Calculated properties

Q: What does MS-PBEl give for the point defect Ag_In in In1 Sn3 (I4/mmm) (1 out of 9) (remark: doubtful: it includes the strain energy of another functional's geometry)?
A: The substitutional energy is 0.31 eV.

Task: estimate the MS-PBEl result for the neutral point defect In_Ag in Ag2 Au3 In1 (P-6m2) (periodic cell with 24 atoms).
Answer: density of electronic states g(E) within roughly 0.4 eV on either side of the Fermi level 0.287 states/eV per atom

Q: What does r2SCAN+rVV10 give for the (110) surface of TiMo2Al (F-43m) (11.0 Å film)?
A: The density of electronic states g(E) within roughly 0.2 eV on either side of the Fermi level is 0.685 states/eV per atom.

Q: What does DFT (PBEsol) give for Fr2NaFeCl6 (Fm-3m)?
A: The Voigt–Reuss–Hill shear modulus is 12.61 GPa, the Hill Young's modulus EH is 31.91 GPa, the elastic tensor component C11 is 40.60 GPa, the elastic tensor component C12 is 13.67 GPa, the elastic tensor component C44 is 12.07 GPa and the maximum local spin moment is 3.899 Bohr magnetons.

Task: estimate the DFT (r2SCAN) result for the neutral point defect V_O (next to 3 Mg and 3 Ni) in Mg5 Ni3 O8 (R-3m) (32-atom simulation cell, with respect to the elemental phases).
Answer: defect formation energy 5.77 eV

Q: What does DFT (LDA) give for Zn3Cd5SeTe7 (Pmm2) (remark: doubtful: it includes the strain energy of another functional's geometry)?
A: The formation energy is -0.28 eV atom⁻¹.

Task: estimate the PET-MAD-S 1.6 (machine-learned potential) result for a (010) slab of N2 Te3 Y4 (C2/m) (8.1 Å thick).
Answer: surface energy 0.85 J/m²

Q: What does PBEsol+DMFT give for Ag2 Pd3 Sn1 (P2/m)?
A: The theoretical bandgap energy is 0.00 eV.